DFT-r2SCAN gives VCoIrAl (space group F-43m) a unscreened plasma energy of free electrons of 1.67 eV, a lowest plasmon of 20.11 eV, a sunlight absorbed by an opaque piece of 48 %, a daylight through a 10 nm film of 14 % and a mean interband ε2 from 800 to 2500 nm of 23.
DFT-r2SCAN predicts that SrAu4Ga (space group Cmcm) has a volume of 20.7 Å³/atom.
DFT-r2SCAN gives Hf2ZrRu3 (space group P4/mmm) a bulk modulus of 204 GPa.
DFT-r2SCAN gives Sc6C3S2 (space group C2/m) a bulk modulus of 110 GPa.
r2SCAN+rVV10 predicts that KGaGeS4 (space group P21) has a mean Bader charge (K) of 0.86 e, a mean Bader charge (Ga) of 1.31 e, a mean Bader charge (Ge) of 1.44 e and a mean Bader charge (S) of -0.90 e.
r2SCAN+rVV10 predicts that CsNaThCl6 (space group P-31c) has a computed least direct gap of 5.39 eV and a computed band gap with spin-orbit coupling of 5.29 eV.
DFT-r2SCAN predicts that Ca2Cu2Sn3 (space group C2/m) has a quadrupole coupling size (Cu) of 5.81 MHz and a highest NQR line (Cu) of 2.91 MHz.
r2SCAN+U gives TlPbNpBr6 (space group P-31c) a computed band gap of 2.75 eV.
DFT-r2SCAN gives ScCuAuGa (space group F-43m) (remark: metallic, and in good metals electrons carry most of the heat) a bulk over shear modulus of 6.13, a longitudinal sound speed of 3.91 km/s, a transverse sound speed of 1.43 km/s, a mean sound speed of 1.62 km/s, a Debye temperature of 191 K and a minimum lattice thermal conductivity of 0.59 W/(m K).
DFT-r2SCAN gives IrPd5Al6 (space group Immm) a unscreened plasma energy of free electrons of 5.90 eV, a least unscreened plasma energy over polarisations of 5.49 eV, a lowest plasmon of 19.15 eV, a plasmonic quality −ε1/ε2 at 633 nm of 1.9, a sunlight absorbed by an opaque piece of 29 % and a daylight through a 10 nm film of 62 %.
r2SCAN+rVV10 predicts that CaY2Te4 (space group P2/m) has a shear modulus of 24.5 GPa, a Young's modulus of 60.2 GPa, a Poisson ratio of 0.23, a density of 5.06 g/cm³, a hydrostatic bulk modulus of 36.3 GPa and a universal anisotropy index of 0.60.
DFT-r2SCAN gives C16H10I2O2 (space group C2/c) a r2SCAN gap without the coupling of 2.33 eV.